{"compound": "Ti₂NbZn₃", "space_group": "P4/mmm, No. 123", "method": "r²SCAN", "DOS near E_F (about ±0.4 eV) [states/eV per atom]": 0.794}
{"compound": "Ti3GeN", "space_group": "Cmcm", "system": "neutral N interstitial, 30-atom cell, from the pure elements", "method": "HSE", "remark": "doubtful: it includes the strain energy of another functional's geometry", "ΔE_f [eV]": 0.2}
{"compound": "CsBeBr3", "space_group": "Cmc21", "system": "(010) surface, 21.4 Å film", "method": "GGA-PBEsol", "remark": "doubtful: the cells may differ in a second way, such as a distortion that only some of them made, so their differences needn't come from the stated change", "calculated minimum vertical band gap [eV]": 4.520}
{"compound": "V₃Cr", "space_group": "P4/mmm, No. 123", "method": "optPBE-vdW", "DOS near E_F (about ±0.4 eV) [states/eV per atom]": 1.429}
{"compound": "MgAg8In2", "space_group": "C2/m", "system": "(100) surface, 7.2 Å film", "method": "LDA", "remark": "doubtful", "DOS near E_F (about ±0.2 eV) [states/eV per atom]": 0.316}
{"compound": "CaCu2O3", "space_group": "Pmmn", "system": "(100) surface, 8.1 Å film", "method": "r²SCAN", "surface energy σ [J/m^2]": 0.7}
{"compound": "Be₃CdZn₂Te₆", "space_group": "P3m1, No. 156", "system": "substitutional chlorine impurity at the tellurium site (Cl_Te) (site 2 of 6), 1-in-24 replacement", "method": "GGA-PBEsol", "remark": "doubtful: the moment doesn't fit the electron count, so bands are partly filled on this k-mesh", "calculated widest gap in the density of states around E_F [eV]": 0.268, "calculated gap between the highest occupied and lowest unoccupied levels [eV]": 0.000}
{"compound": "Eu2PBr", "space_group": "R-3m", "system": "(10-10) surface, 7.3 Å film", "method": "HSEsol", "net magnetic moment μ [Bohr magnetons per atom]": 3.5}
{"compound": "PtAg₃", "space_group": "Pm3̄m, No. 221", "system": "substitutional iron impurity at the silver site (Fe_Ag), 16.7% Fe substitution", "method": "HSE", "DOS near E_F (about ±0.4 eV) [states/eV per atom]": 0.203, "spin polarization near the Fermi level [%]": -3.18, "total magnetization of the cell [Bohr magnetons]": 3.88, "largest on-site spin moment [Bohr magnetons]": 3.669}
{"compound": "Ca₅VO₆", "space_group": "C2/m, No. 12", "system": "neutral calcium vacancy (Vac_Ca) (site 1 of 3), 36-atom host supercell", "method": "r2SCAN+D3(BJ)", "remark": "not the ground state", "total magnetization of the cell [Bohr magnetons]": 7, "largest on-site spin moment [Bohr magnetons]": 2.018}
{"compound": "LaRhSb₂", "space_group": "C2/m, No. 12", "system": "neutral antimony self-interstitial (Sbᵢ), 32-atom host supercell", "method": "GGA-PBEsol", "DOS near E_F (about ±0.4 eV) [states/eV per atom]": 0.629}
{"compound": "Ta2Al", "space_group": "I41/amd", "system": "(001) surface, 19.4 Å film", "method": "r²SCAN", "DOS near E_F (about ±0.2 eV) [states/eV per atom]": 0.504}
{"compound": "Zr₇C₃N₄", "space_group": "C2/m, No. 12", "method": "r²SCAN", "unit cell dimension a [Å]": 5.688, "unit-cell edge length b [Å]": 3.285, "length of lattice vector c [Å]": 18.84}
{"compound": "Zr₅InPb₃", "space_group": "P6₃/mcm, No. 193", "system": "substitutional gallium impurity at the indium site (Ga_In), 1-in-4 replacement", "method": "optPBE-vdW", "remark": "doubtful: it includes the strain energy of another functional's geometry", "substitution energy [eV]": -1.0}
{"compound": "Sc₃FeSi₃", "space_group": "C2/m, No. 12", "system": "substitutional titanium impurity at the scandium site (Ti_Sc) (10-fold site), 1-in-18 replacement", "method": "r²SCAN", "DOS near E_F (about ±0.4 eV) [states/eV per atom]": 0.587}
{"compound": "Sc₃InAl₂N₆", "space_group": "Pm, No. 6", "system": "substitutional titanium impurity at the scandium site (Ti_Sc) (site 2 of 3), 1-in-6 replacement", "method": "HSE", "remark": "doubtful: it includes the strain energy of another functional's geometry", "substitution energy [eV]": 1.4}
{"compound": "Y₃Ta₆ON₁₁", "space_group": "Cm, No. 8", "system": "well-separated dopants", "method": "GGA-PBEsol", "DOS near E_F (about ±0.4 eV) [states/eV per atom]": 0.226}
{"compound": "TiV(0 0 1)", "space_group": "P4/nmm, No. 129", "system": "film thickness 6.4 Å", "method": "r²SCAN", "mean nearest-neighbor separation [Å]": 2.603, "slab thickness between the outermost nuclei [Å]": 4.391, "closest atom–atom distance [Å]": 2.573}
{"compound": "TiTaCr₄", "space_group": "F4̄3m, No. 216", "method": "GGA-PBEsol", "DOS near E_F (about ±0.4 eV) [states/eV per atom]": 0.774}
{"compound": "TaNbCN", "space_group": "P6₃mc, No. 186", "system": "neutral carbon vacancy (V_C), 32-atom supercell, referenced to the pure elements", "method": "HSE", "remark": "doubtful: it includes the strain energy of another functional's geometry", "ΔE_f [eV]": 1.6}
{"compound": "Rb₂PbZnF₆", "space_group": "Fm3̄m, No. 225", "system": "substitutional bromine impurity at the fluorine site (Br_F), 1-in-24 replacement", "method": "r²SCAN", "remark": "doubtful", "substitution energy [eV]": 2.9}
{"compound": "NbNiAs", "system": "(100) surface slab, film thickness ~9 Å", "method": "HSE", "WF [eV]": 5.0}
{"compound": "TaCrN(101̄0)", "space_group": "P31m, No. 157", "system": "film thickness 8.7 Å", "method": "HISS", "remark": "doubtful: this k-mesh is coarse for a metal", "WF [eV]": 3.7}
{"compound": "NbAu₂", "space_group": "P6/mmm, No. 191", "system": "substitutional indium impurity at the gold site (In_Au), 1-in-18 replacement", "method": "rMS-RPBEl", "DOS near E_F (about ±0.4 eV) [states/eV per atom]": 0.533}
{"compound": "Hf₂N₂Se(0 1 0)", "space_group": "Immm, No. 71", "system": "film thickness 12.3 Å", "method": "HSE", "surface energy σ [J/m^2]": 1.0}
{"compound": "Sn₂HgS₃(1 0 0)", "space_group": "I4/mmm, No. 139", "system": "film thickness 3.9 Å", "method": "r²SCAN", "surface energy σ [J/m^2]": 0.1}
{"compound": "ScCu₄P₂", "system": "(112̄0) surface slab, ≈8-Å-thick layer with the outermost Cu substituted by Co, indices in the ordered crystal's lattice basis", "method": "LDA", "net magnetic moment μ [Bohr magnetons per atom]": 0.3}
{"compound": "Cd₂GeSiP₄", "space_group": "I4̄, No. 82", "system": "substitutional selenium impurity at the phosphorus site (Se_P), 1-in-20 replacement", "method": "PET-OMat-S (machine-learned potential)", "substitution energy [eV]": 0.0}
{"compound": "Cd2OSe", "space_group": "Pnma", "system": "(100) surface, 12.0 Å film", "method": "HSE", "E_vac − E_CBM [eV]": 4.4}
{"compound": "RbLi₂F₃(1 0 0)", "space_group": "I4/mmm, No. 139", "system": "film thickness 3.8 Å", "method": "HSE", "calculated minimum vertical band gap [eV]": 7.474}
{"compound": "ScSbO₄", "space_group": "I4₁md, No. 109", "system": "neutral antimony vacancy (V_Sb), 24-atom supercell, referenced to the pure elements", "method": "MS-B86bl", "remark": "doubtful: it includes the strain energy of another functional's geometry", "ΔE_f [eV]": 11.7}
{"compound": "Ge₃Zr₂TiO₉", "space_group": "P3, No. 143", "system": "substitutional boron impurity at the germanium site (B_Ge) (site 2 of 3), 1-in-9 replacement", "method": "r2SCAN+rVV10", "substitution energy [eV]": 0.7}